Computed values

freestanding ZrO2 membrane with (101) faces and 6 cation layers, derived from the tetragonal P42/nmc polymorph, indexed on a 3.6 × 3.6 × 5.2 Å cell, 1×2 cell, bare, doped with 1 Si for Zr per 91 Å² cell, dopants in the outermost cation layer by one-shot HSE06 on r2SCAN+rVV10 orbitals and geometries (remark: not checked against measurements) => solution energy with α-cristobalite consumed and monoclinic ZrO2 released 0.749 eV per Si
a free-standing (101) film of 6 cation layers cut from tetragonal (P42/nmc) Hf0.5Zr0.5O2, indexed on a 3.6 × 3.6 × 5.2 Å cell, Hf and Zr in alternate planes, 1×2 cell, bare, doped with 1 Si for Hf per 90 Å² cell, dopants in the outermost cation layer at the face with the lower vacuum level before doping by one-shot HSE06 on r2SCAN+rVV10 orbitals and geometries (remark: not checked against measurements) => solution energy with α-cristobalite consumed and monoclinic HfO2 released 0.645 eV per Si
freestanding Ga2O3 membrane with (100) faces and 6 cation layers, taken from the β polymorph (C2/m), indexed on a 12.2 × 3.0 × 5.8 Å cell, 2×1 cell, bare, doped with 1 Si for Ga and 1 N for O per 35 Å² cell, dopants in the outermost cation layer by PBEsol on r2SCAN+rVV10 geometries (remark: not checked against measurements) => solution energy (taking up α-cristobalite and NH3 and giving off β-Ga2O3 and H2O) 2.072 eV per Si, change in vacuum-level discontinuity on dopant incorporation (surface near the dopants minus remote surface) 0.55 eV